First-principles data

RbBaBi in P63/mmc
functional: PBEsol
E_form: -0.74 eV per atom

Ti2TaGeSi5 in C2
functional: HSE06
E_form: -0.53 eV per atom

tetragonal Ca2Ge2RhRu in #115
functional: HSE06
remark: doubtful: it includes the strain energy of another functional's geometry
E_form: -0.77 eV per atom

tetragonal ordered In0.8Ga0.2As in #82
functional: HSE06
E_form: -0.39 eV per atom

KAgHfF6 in P312
functional: PBEsol
E_form: -2.94 eV per atom

trigonal HfN4TiV2 in #156
functional: PBEsol
E_form: -1.41 eV per atom

orthorhombic Mg2PbSeTe3Zn in #38
functional: PET-MAD-S 1.6 (machine-learned potential)
E_form: -0.74 eV per atom

monoclinic Cd2Hg3S6Zn in #8
functional: HSE06
E_form: -0.54 eV per atom

hexagonal Au5Sc in #189
functional: OFR2
E_form: -0.41 eV per atom

tetragonal KTe2Tl in #140
functional: HSE06
E_form: -0.62 eV per atom

tetragonal Gd2InOSc in #123
functional: SevenNet-l3i5 (machine-learned potential)
remark: not the ground state
E_form: -1.50 eV per atom

monoclinic HgS3TeZn3 in #8
functional: r²SCAN+D3(BJ)
E_form: -0.69 eV per atom

monoclinic ordered MgTe0.5S0.5 in #8
functional: r2SCAN
E_form: -1.31 eV per atom

trigonal Ca2CdTe3 in #164
functional: HSE06
remark: doubtful: it includes the strain energy of another functional's geometry
E_form: -1.33 eV per atom

monoclinic Ba3Cl2IP3Sr3 in #8
functional: LDA
remark: doubtful: it includes the strain energy of another functional's geometry
E_form: -1.68 eV per atom

orthorhombic B3InP2Sb2 in #35
functional: PET-OMAD-S (machine-learned potential)
E_form: 0.34 eV per atom

InGaAlAs3 in Imm2
functional: LDA
E_form: -0.33 eV per atom

hexagonal AuPrSn in #186
functional: PET-OMat-S (machine-learned potential)
E_form: -0.85 eV per atom

orthorhombic AgNbSe3 in #63
functional: PET-OMat-S (machine-learned potential)
E_form: -0.51 eV per atom

orthorhombic FH2K2Na in #63
functional: AM05
remark: doubtful: it includes the strain energy of another functional's geometry
E_form: -0.96 eV per atom

trigonal ClPS in #156
functional: PET-MAD-S 1.6+D3(BJ) (machine-learned potential)
E_form: -0.27 eV per atom

HfZrTiS6 in Cm
functional: r²SCAN+rVV10
remark: doubtful: it includes the strain energy of another functional's geometry
E_form: -1.76 eV per atom

hexagonal RuYZn in #187
functional: vdW-DF2
E_form: -0.45 eV per atom

rhombohedral CaCrF6 in #166
functional: LDA
remark: doubtful: it includes the strain energy of another functional's geometry
E_form: -3.17 eV per atom

B2S3 in Cmc21
functional: r²SCAN+D3(BJ)
E_form: -0.51 eV per atom
experimental value: B2S3 (phase not stated): formation enthalpy -252 kJ/mol (298 K)

tetragonal AuInSn in #139
functional: LAK
remark: doubtful: it includes the strain energy of another functional's geometry
E_form: 0.07 eV per atom

trigonal S4Se2Ti3 in #156
functional: rSCAN
remark: doubtful: it includes the strain energy of another functional's geometry
E_form: -1.43 eV per atom

tetragonal Ge2MoTi3 in #123
functional: PET-MAD-S 1.6 (machine-learned potential)
E_form: -0.48 eV per atom

Ta3IrGa5 in P-62m
functional: r²SCAN+SOC
E_form: -0.19 eV per atom

tetragonal AgLiPdY3 in #139
functional: PBEsol
E_form: -0.38 eV per atom

tetragonal FeTe4Zn3 in #111
functional: LDA
remark: doubtful: it includes the strain energy of another functional's geometry
E_form: -0.20 eV per atom

monoclinic BrCLaN2 in #11
functional: PET-OMat-S (machine-learned potential)
E_form: -1.25 eV per atom